Simulation summary

clean Si-Co-Si trilayer-terminated CoSi₂(111), surface Co atom (bonded to 7 Si, and to Cl of the adsorbate; 0.4 Å below the adsorbate-free surface's top heavy atom) beside intact adsorbed WOCl4, adsorbate coverage of 0.91 per nm² by RPBE ΔSCF on r2SCAN+rVV10 geometries (remark: its lab check passed, but had no case like this; partly dissociated, with a bond stretched by over 18%; at best metastable, as a reacted form is lower) => core-level Co 2p3/2 binding-energy shift (relative to the substrate's own line) -0.28 eV
bare Co(0001), surface Co atom (bonded to 9 Co, and to S of the adsorbate; 0.1 Å above the adsorbate-free surface's top heavy atom; one of 3 alike) beside reacted COS (split into CO (on Co) and S (on Co)), coverage 1.19 per nm² by r2SCAN ΔSCF on r2SCAN+rVV10 geometries (remark: its lab check passed, but had no case like this; other products may be lower; about the mean of a spin-split line) => core-level Co 2p3/2 binding-energy shift (relative to the substrate's own line) -0.08 eV, initial-state part of the Co 2p3/2 shift (relative to the substrate's own line) -0.05 eV, final-state (screening) part of the Co 2p3/2 shift (relative to the substrate's own line) -0.03 eV
bare monoclinic ZrO2(-111), Co atom (in C12H10Co2O6; bonded to 4 C and Co, and to O of the surface) of reacted dicobalt hexacarbonyl tert-butylacetylene (rearranged), coverage 0.75 per nm² by PBEsol ΔSCF on r2SCAN+rVV10 geometries (remark: not checked against measurements; other products may be lower; less sure for a transition metal in a compound) => core-level Co 2p3/2 binding-energy shift (relative to Co bonded to 5 C and Co in gaseous CCTBA) -0.48 eV
hydroxylated α-Al2O3(0001), with 15.3 bridging OH per nm², Co atom (in C5H5Co; bonded to 5 C, and to 3 O of the surface) of the adsorbed product of the step O-H* + CoCp2 → O-Co(C5H5)* + CpH, coverage 0.73 per nm² by PBEsol ΔSCF on r2SCAN+rVV10 geometries (remark: not checked against measurements; the program warned about the relaxation's electronic state; the product may have lower forms; less sure, as electrons probably drifted into a level that the hole pulls down; about the mean of a spin-split line; functionals disagree widely; less sure for a transition metal in a compound) => core-level Co 2p3/2 binding-energy shift (relative to Co bonded to 7 C in gaseous CoCp(CO)2) -2.87 eV
bare Al(111), Co atom (in C11H10Co2O5; bonded to 5 C, and to Al of the surface) of the adsorbed product of the step CCTBA → CO* + C11H10Co2O5* (CCTBA dissociates at its Co-C bond), coverage 0.91 per nm² by PBEsol ΔSCF on r2SCAN+rVV10 geometries (remark: not checked against measurements; the product may have lower forms; less sure for a transition metal in a compound) => core-level Co 2p3/2 binding-energy shift (relative to Co bonded to 5 C and Co in gaseous CCTBA, after adding the adsorbate-free surface's work function) -2.34 eV